r2SCAN predicts that Be on Ga's site at the Ga core of the 90° Shockley partial in GaSb [F-43m] (Burgers vector 1/6⟨112⟩, line along ⟨110⟩, glide plane (111), core structure: glide set, with the double-period reconstruction, one defect per 17.3 Å of line) (remark: not checked against measurements; includes the potential of a charged line, which depends on the cell) has a transition level above the bulk valence band (+1/-1, at the core) of 0.13 eV.

HSE06 on r2SCAN geometries gives H interstitial at the Ga core of the vacancy-type Frank partial in gallium arsenide [F-43m, no. 216] (Burgers vector 1/3⟨111⟩, line along ⟨110⟩, fault plane (111), lowest core structure found, one defect per 16.0 Å of line) (remark: not checked against measurements; includes the potential of a charged line, which depends on the cell) a transition level above the bulk valence band (+1/-1, at the core) of 0.79 eV.

r2SCAN predicts that Ru_i at the 90° Shockley partial in silicon [Fd-3m, no. 227] (Burgers vector 1/6⟨112⟩, line along ⟨110⟩, glide plane (111), core structure: glide set, with the single-period reconstruction, one defect per 15.4 Å of line) (remark: not checked against measurements) has a transition level above the bulk valence band (0/-1, in the bulk) of 0.77 eV.

r2SCAN gives Pd replacing Ge at a full screw dislocation in germanium [Fd-3m, no. 227] (Burgers vector 1/2⟨110⟩, line along ⟨110⟩, core structure: glide set, reconstructed with a double period, one defect per 16.1 Å of line) (remark: not checked against measurements) a transition level above the bulk valence band (+1/0, in the bulk) of 0.03 eV and a transition level above the bulk valence band (0/-1, in the bulk) of 0.31 eV.

r2SCAN gives Al-site Mn in the core of the 30° Al-core Shockley partial in aluminum arsenide [F-43m, no. 216] (Burgers vector 1/6⟨112⟩, line along ⟨110⟩, glide plane (111), core structure: glide set, with its core atoms paired along the line, one defect per 16.1 Å of line) (remark: not checked against measurements; includes the potential of a charged line, which depends on the cell) a transition level above the bulk valence band (+1/0, at the core) of 0.99 eV and a transition level above the bulk valence band (0/-1, at the core) of 1.22 eV.

r2SCAN gives Mg on Si's site at the Si core of the basal 30° Shockley partial in SiC [P63mc] (4H polytype, Burgers vector 1/3⟨1-100⟩, line along ⟨11-20⟩, glide plane (0001), core structure: glide set, with its core atoms paired along the line, one defect per 12.3 Å of line) (remark: not checked against measurements) a transition level above the bulk valence band (0/-2, at the core) of 1.57 eV, a transition level above the bulk valence band (+1/0, in the bulk) of 0.06 eV, a transition level above the bulk valence band (0/-1, in the bulk) of 0.43 eV and a transition level above the bulk valence band (-1/-2, in the bulk) of 0.89 eV.

r2SCAN predicts that Si replacing P at a full screw dislocation in indium phosphide [F-43m, no. 216] (Burgers vector 1/2⟨110⟩, line along ⟨110⟩, core structure: glide set, reconstructed with a double period, one defect per 16.7 Å of line) (remark: not checked against measurements) has a transition level above the bulk valence band (+1/-1, at the core) of 0.54 eV and a transition level above the bulk valence band (0/-1, in the bulk) of 0.08 eV.

r2SCAN predicts that Cd on Ga's site at the threading edge (a-type) dislocation in GaN [P63mc] (Burgers vector 1/3⟨11-20⟩, line along [0001], glide plane (1-100), core structure: 5/7 ring, one defect per 10.4 Å of line) (remark: not checked against measurements) has a transition level above the bulk valence band (0/-1, at the core) of 1.28 eV and a transition level above the bulk valence band (0/-1, in the bulk) of 0.22 eV.

r2SCAN predicts that interstitial O at the threading edge (a-type) dislocation in AlN [P63mc] (Burgers vector 1/3⟨11-20⟩, line along [0001], glide plane (1-100), core structure: 4 ring, one defect per 10.0 Å of line) (remark: not checked against measurements) has a transition level above the bulk valence band (+1/0, at the core) of 1.70 eV, a transition level above the bulk valence band (0/-1, at the core) of 1.77 eV, a transition level above the bulk valence band (+2/0, in the bulk) of 1.23 eV and a transition level above the bulk valence band (0/-2, in the bulk) of 2.70 eV.